MnPd5H4 (space group Cmmm)
functional: r2SCAN meta-GGA
remark: not an altermagnet
current spin polarization along the optimal direction: 0.00 %
maximum altermagnetic spin splitting: 0.00 eV
average AM spin splitting: 0.000 eV

Ba2CoH6 (space group Fm-3m)
functional: r2SCAN meta-GGA
remark: not an altermagnet
current spin polarization along the optimal direction: 0.00 %
maximum altermagnetic spin splitting: 0.00 eV
average AM spin splitting: 0.000 eV